Compound	Case	Functional	Remark	Result
the gas-phase reaction GeMe3(SMe) → GeMe3 + SMe	-	a collision-limit estimate on CCSD(T)//PBE0-D3(BJ)	not checked against measurements	upper-limit estimate of log10(k_∞ / s⁻¹) at T = 200 °C -18.0; upper-limit estimate of log10(k_∞ / s⁻¹) at T = 300 °C -11.7; upper-limit estimate of log10(k_∞ / s⁻¹) at T = 400 °C -7.2
the gas-phase reaction Ti(CH2SiMe3)Cl3 → TiCl3 + CH2SiMe3	-	a collision-limit estimate on CCSD(T)//PBE0-D3(BJ)	not checked against measurements	upper-limit estimate of log10(k_∞ / s⁻¹) at T = 200 °C -7.1; upper-limit estimate of log10(k_∞ / s⁻¹) at T = 300 °C -2.4; upper-limit estimate of log10(k_∞ / s⁻¹) at T = 400 °C 0.9
the gas-phase reaction SnCl(NH2)3 → Sn(NH2)3 + Cl	-	a collision-limit estimate on ωB97M(2)//PBE0-D3(BJ)	not checked against measurements	upper-limit estimate of log10(k_∞ / s⁻¹) at T = 200 °C -25.8; upper-limit estimate of log10(k_∞ / s⁻¹) at T = 300 °C -18.4; upper-limit estimate of log10(k_∞ / s⁻¹) at T = 400 °C -13.1
gas-phase reaction SiH3(OiPr) → SiH3 + OiPr	-	a collision-limit estimate on ωB97M(2)//PBE0-D3(BJ)	not checked against measurements	upper-limit estimate of log10(k_∞ / s⁻¹) at T = 200 °C -33.4; upper-limit estimate of log10(k_∞ / s⁻¹) at T = 300 °C -24.3; upper-limit estimate of log10(k_∞ / s⁻¹) at T = 400 °C -18.0
gas-phase reaction TiCpBr3 → TiCpBr2 + Br	-	a collision-limit estimate on r2SCAN-D4//PBE0-D3(BJ)	not checked against measurements	upper-limit estimate of log10(k_∞ / s⁻¹) at T = 200 °C -17.3; upper-limit estimate of log10(k_∞ / s⁻¹) at T = 300 °C -11.4; upper-limit estimate of log10(k_∞ / s⁻¹) at T = 400 °C -7.2
the gas-phase reaction AsMe2(SH) → AsMe2 + SH	-	a collision-limit estimate on CCSD(T)//PBE0-D3(BJ)	not checked against measurements	upper-limit estimate of log10(k_∞ / s⁻¹) at T = 200 °C -11.7; upper-limit estimate of log10(k_∞ / s⁻¹) at T = 300 °C -6.6; upper-limit estimate of log10(k_∞ / s⁻¹) at T = 400 °C -3.1
gas-phase reaction [Nb(OEt)5]2 → 2 Nb(OEt)5	-	a collision-limit estimate on ωB97M(2)//PBE0-D3(BJ)	not checked against measurements	upper-limit estimate of log10(k_∞ / s⁻¹) at T = 200 °C 4.9; upper-limit estimate of log10(k_∞ / s⁻¹) at T = 300 °C 7.8; upper-limit estimate of log10(k_∞ / s⁻¹) at T = 400 °C 9.9
gas-phase reaction Ti(SiH3)(NMe2)3 → Ti(SiH3)(NMe2)2 + NMe2	-	a collision-limit estimate on PBE0-D3(BJ)	not checked against measurements	upper-limit estimate of log10(k_∞ / s⁻¹) at T = 200 °C -15.9; upper-limit estimate of log10(k_∞ / s⁻¹) at T = 300 °C -9.5; upper-limit estimate of log10(k_∞ / s⁻¹) at T = 400 °C -5.0
gas-phase reaction Co(CO)2(NO)(OH2) → Co(CO)(NO)(OH2) + CO	-	a collision-limit estimate on ωB97M(2)//PBE0-D3(BJ)	not checked against measurements; the functionals disagree widely	upper-limit estimate of log10(k_∞ / s⁻¹) at T = 200 °C -0.2; upper-limit estimate of log10(k_∞ / s⁻¹) at T = 300 °C 3.0; upper-limit estimate of log10(k_∞ / s⁻¹) at T = 400 °C 5.2
gas-phase reaction AlMe2(NHtBu) → AlMe2 + NHtBu	-	a collision-limit estimate on CCSD(T)//PBE0-D3(BJ)	not checked against measurements	upper-limit estimate of log10(k_∞ / s⁻¹) at T = 200 °C -27.6; upper-limit estimate of log10(k_∞ / s⁻¹) at T = 300 °C -19.3; upper-limit estimate of log10(k_∞ / s⁻¹) at T = 400 °C -13.5
gas-phase reaction BHEt2 → BHEt + Et	-	a collision-limit estimate on CCSD(T)//PBE0-D3(BJ)	not checked against measurements	upper-limit estimate of log10(k_∞ / s⁻¹) at T = 200 °C -26.0; upper-limit estimate of log10(k_∞ / s⁻¹) at T = 300 °C -17.9; upper-limit estimate of log10(k_∞ / s⁻¹) at T = 400 °C -12.3
gas-phase reaction InH3(NCMe) → InH3 + MeCN	NCMe: acetonitrile	a collision-limit estimate on PBE0-D3(BJ)	not checked against measurements	upper-limit estimate of log10(k_∞ / s⁻¹) at T = 200 °C 10.2; upper-limit estimate of log10(k_∞ / s⁻¹) at T = 300 °C 11.2; upper-limit estimate of log10(k_∞ / s⁻¹) at T = 400 °C 11.9
gas-phase reaction Ti(C5Me5)(NH2)3 → Ti(C5Me5)(NH2)2 + NH2	-	a collision-limit estimate on CCSD(T)//PBE0-D3(BJ)	not checked against measurements	upper-limit estimate of log10(k_∞ / s⁻¹) at T = 200 °C -17.9; upper-limit estimate of log10(k_∞ / s⁻¹) at T = 300 °C -11.6; upper-limit estimate of log10(k_∞ / s⁻¹) at T = 400 °C -7.1
gas-phase reaction InF2(OH) → InF(OH) + F	-	a collision-limit estimate on ωB97M(2)//PBE0-D3(BJ)	not checked against measurements	upper-limit estimate of log10(k_∞ / s⁻¹) at T = 200 °C -31.1; upper-limit estimate of log10(k_∞ / s⁻¹) at T = 300 °C -22.7; upper-limit estimate of log10(k_∞ / s⁻¹) at T = 400 °C -16.8
the gas-phase reaction ReCp(CO)2(thf) → ReCp(CO)(thf) + CO	thf: tetrahydrofuran	a collision-limit estimate on ωB97M(2)//PBE0-D3(BJ)	not checked against measurements	upper-limit estimate of log10(k_∞ / s⁻¹) at T = 200 °C -9.4; upper-limit estimate of log10(k_∞ / s⁻¹) at T = 300 °C -4.6; upper-limit estimate of log10(k_∞ / s⁻¹) at T = 400 °C -1.2
gas-phase reaction [GaI3]2 → 2 GaI3	-	a collision-limit estimate on r2SCAN-D4//PBE0-D3(BJ)	not checked against measurements; at the collision or kT/h limit	upper-limit estimate of log10(k_∞ / s⁻¹) at T = 400 °C 13.1